Simulation summary

CCHNCC adsorbed on Ni(111) | r2SCAN+rVV10//rev-vdW-DF2 (remark: the same calculation in rev-vdW-DF2 missed its lab check) | formation energy relative to CH$_4$(g), NH$_3$(g) and H$_2$(g): 7.26 eV
MoCl2 adsorbed on Mo(110) precovered with 7.1 N per nm², 1.12 nm² cell | RPBE//rev-vdW-DF2 (remark: the same calculation in rev-vdW-DF2 missed its lab check on clean surfaces; the layer rearranges into a higher form than its reference, and a lower one may exist) | E$_f$ [reference phases: Mo(s), HCl(g), H$_2$(g)]: -1.37 eV | E$_{ads}$ − E$_{ads}$(clean surface), positive if weaker: 0.82 eV
CF$_3$C(O)$_2$CHC(CF$_3$)O adsorbate on Ir(111) | rev-vdW-DF2 (remark: this method missed its lab check) | formation energy referenced to gas-phase H$_2$O, CH$_4$, HF and H$_2$: 9.19 eV
CCHCHCHCC adsorbed on Rh(111) | rev-vdW-DF2 (remark: this method missed its lab check) | ΔE$_{form}$ (ref. CH$_4$(g) and H$_2$(g)): 6.35 eV
F on O's site in amorphous InGaZnO4 (cooled at 3 K/ps), at an O site originally bonded to Zn at 1.98 Å, In at 2.15 Å, In at 2.17 Å, In at 2.19 Å, Fermi level at the conduction band minimum, against ½F2 and ½O2 | HISS (remark: a learned potential made the glass; not checked against measurements; one site in one model) | E$_f$ (q = +1): -0.71 eV | E$_f$ (q = -1): 1.12 eV
F at an interstitial site in amorphous In-Ga-Zn oxide (In:Ga:Zn = 2:1:3 at. ratio), fluoride site at q = -1, bond lengths F–Zn 2.13 and 2.21 Å, F–In 2.21 Å, E$_F$ at the CBM, relative to ½F$_2$ | HSE (remark: a learned potential made the glass; not checked against measurements; one site in one model) | E$_f$ (q = -1): -3.15 eV
CCN on Si-terminated tetragonal WSi$_2$(112) | optB88-vdW//rev-vdW-DF2 (remark: the same calculation in rev-vdW-DF2 missed its lab check) | formation energy relative to CH$_4$(g), NH$_3$(g) and H$_2$(g): 3.48 eV
Ti(CH$_3$CH(CH$_3$)O)(NH)/TiN(100) (N/Ti-terminated) | rev-vdW-DF2 (remark: this method missed its lab check) | ΔE$_f$ (vs. Ti(s), CH$_4$(g), H$_2$O(g), NH$_3$(g), H$_2$(g)): -0.08 eV
RuO(tmm) adsorbed on Ru(0001), tmm: trimethylenemethane | optB88-vdW//rev-vdW-DF2 (remark: the same calculation in rev-vdW-DF2 missed its lab check) | energy of formation from Ru(s), CH$_4$(g), H$_2$O(g) and H$_2$(g): 3.34 eV
monatomic carbon adsorbed on the (110) facet of NiAl terminated by both Al and Ni after uptake of 10.7 oxygen adatoms per square nanometer, surface cell area 0.94 nm² | r2SCAN+rVV10//rev-vdW-DF2 (remark: the same calculation in rev-vdW-DF2 missed its lab check on clean surfaces; the surface itself rearranges) | ΔE$_{form}$ (ref. CH$_4$(g) and H$_2$(g)): 2.42 eV | E$_{ads}$ − E$_{ads}$(clean surface), positive if weaker: 0.34 eV
CH$_3$CH$_2$CH adsorbed on Ru/Si-terminated CsCl-type RuSi(110) | optB88-vdW//rev-vdW-DF2 (remark: the same calculation in rev-vdW-DF2 missed its lab check) | ΔE$_{form}$ (ref. CH$_4$(g) and H$_2$(g)): 2.39 eV
interstitial hydrogen near the interface between amorphous HfO$_2$ and the underlying amorphous InGaZnO$_4$, within amorphous InGaZnO$_4$, 1.0 Å off interface 2, attached to 1 O in charge state q = +1, to 1 Hf and 2 Zn in charge state q = -1, electron chemical potential at the VBM of a-InGaZnO$_4$, H$_2$ molecules as reference | r²SCAN (remark: one site in one model; not checked against measurements) | E$_f$ (q = +1): -2.79 eV | E$_f$ (q = -1): 3.51 eV